Computed values

reactant complex of the gas-phase protolysis WOCl4 + (CH3)3CNH2 → WO((CH3)3CNH)Cl3 + HCl, spin singlet
functional: ωB97X-D3(BJ)
tungsten–chlorine distance for the bond that the reaction cleaves: 2.32 Å
bond order (Mayer) of the W–Cl bond broken on going from reactants to products: 1.03
hydrogen–nitrogen distance for the bond that the reaction cleaves: 1.02 Å
bond order (Mayer) of the H–N bond broken on going from reactants to products: 0.96
r(W–N) for the bond made in the reaction: 2.44 Å
Mayer bond order (MBO) of the W–N bond created during the reaction: 0.30

metathesis reaction WOCl4 + SiH2I2 → WOCl3I + SiH2ClI in the gas phase
functional: ωB97X-D3(BJ)
reacting W-Cl bond length in reactant 1: 2.28 Å
Mayer's bond order for the reacting tungsten-chlorine bond in the first-listed reactant: 1.10
W Hirshfeld charge (first reactant): 0.69 e
Si–I interatomic distance for the bond undergoing reaction in the second reactant: 2.41 Å
Si-I Mayer BO (reacting bond, reactant 2): 1.18
charge on the silicon centre in the second reactant by Hirshfeld partitioning: 0.24 e

the reactant complex of the gas-phase protolysis WCl5 + N2H4 → W(NH2NH)Cl4 + HCl, doublet
functional: ωB97X-D3(BJ)
tungsten–chlorine distance for the bond that the reaction cleaves: 2.31 Å
bond order (Mayer) of the W–Cl bond broken on going from reactants to products: 1.05
hydrogen–nitrogen distance for the bond that the reaction cleaves: 1.02 Å
bond order (Mayer) of the H–N bond broken on going from reactants to products: 0.98
r(W–N) for the bond made in the reaction: 2.29 Å
Mayer bond order (MBO) of the W–N bond created during the reaction: 0.56

activated complex in the gas-phase abstraction reaction of WCl6 with atomic hydrogen that yields WCl5 and HCl, doublet PES
functional: ωB97X-D3(BJ)
W-Cl distance (breaking bond): 2.28 Å
Mayer bond order of the breaking W–Cl bond: 1.13
length of the developing hydrogen–chlorine bond: 2.39 Å
forming-bond H-Cl Mayer BO: 0.05

product adduct in the gas-phase ligand-exchange reaction of WOCl4 with AlH(CH3)2 to give WH(O)Cl3 and Al(CH3)2Cl, spin singlet
functional: ωB97X-D3(BJ)
tungsten–chlorine distance for the bond that the reaction cleaves: 2.67 Å
bond order (Mayer) of the W–Cl bond broken on going from reactants to products: 0.42
aluminum–hydrogen distance for the bond that the reaction cleaves: 3.29 Å
bond order (Mayer) of the Al–H bond broken on going from reactants to products: 0.00
r(W–H) for the bond made in the reaction: 1.69 Å
Mayer bond order (MBO) of the W–H bond created during the reaction: 0.92

saddle point for the gas-phase WO2Cl2 + Si2H6 → WO2(SiH3)Cl + SiH3Cl silylation reaction, singlet PES
functional: ωB97X-D3(BJ)
W-Cl distance (breaking bond): 2.53 Å
Mayer bond order of the breaking W–Cl bond: 0.52
breaking Si–Si bond length: 2.87 Å
MBO(Si–Si) for the bond being broken: 0.24
length of the developing tungsten–silicon bond: 2.54 Å
forming-bond W-Si Mayer BO: 0.83

transition state for WCl5 + cyclo[OSiH2OSiH2] → W(OSiH2OSiH2Cl)Cl4 in the gas phase, doublet path; second reactant: a molecular model of a siloxane ring of two Si; surface modeled: silica
functional: ωB97X-D3(BJ)
W-Cl distance (breaking bond): 2.50 Å
Mayer bond order of the breaking W–Cl bond: 0.53
Si-O distance (breaking bond): 1.94 Å
Mayer bond order of the breaking Si–O bond: 0.53
length of the developing tungsten–oxygen bond: 1.97 Å
forming-bond W-O Mayer BO: 0.66

WO2Cl···HCl complex in the exit channel of the gas-phase abstraction reaction between WO2Cl2 and atomic hydrogen, multiplicity: doublet
functional: ωB97X-D3(BJ)
tungsten–chlorine distance for the bond that the reaction cleaves: 2.56 Å
bond order (Mayer) of the W–Cl bond broken on going from reactants to products: 0.43
r(H–Cl) for the bond made in the reaction: 1.30 Å
Mayer bond order (MBO) of the H–Cl bond created during the reaction: 0.90